DFT results

| Crystal | Space group | Functional | Result |
|---|---|---|---|
| C10H12I4N2Pb | P21/c | r2SCAN+rVV10 | number of 6p electrons per lead atom in filled states 1.6; Pb 6p-band center vs. VBM (occupied states) -3.13 eV; number of 2p electrons per carbon atom in filled states 2.8; C 2p-band center vs. VBM (occupied states) -5.40 eV; number of 5p electrons per iodine atom in filled states 5.5; I 5p-band center vs. VBM (occupied states) -1.35 eV |
| Ca2IrCdN | P4/mmm | r²SCAN | number of 5d electrons per iridium atom in filled states 7.8; centre of gravity of the occupied Ir 5d states with respect to the Fermi energy -3.15 eV; number of 4d electrons per cadmium atom in filled states 10; centre of gravity of the occupied Cd 4d states with respect to the Fermi energy -9.33 eV; number of 2p electrons per nitrogen atom in filled states 4.4; centre of gravity of the occupied N 2p states with respect to the Fermi energy -5.29 eV |
| BaNi2Ge2 | C2/m | r²SCAN | number of 4p electrons per germanium atom in filled states 3.3; centre of gravity of the occupied Ge 4p states with respect to the Fermi energy -2.94 eV |
| K2NaAg3(CN)6 | P-31m | r²SCAN | number of 3p electrons per potassium atom in filled states 6.0; K 3p-band center vs. VBM (occupied states) -12.15 eV; number of 4d electrons per silver atom in filled states 9.7; Ag 4d-band center vs. VBM (occupied states) -2.75 eV; number of 2p electrons per carbon atom in filled states 2.5; C 2p-band center vs. VBM (occupied states) -3.29 eV |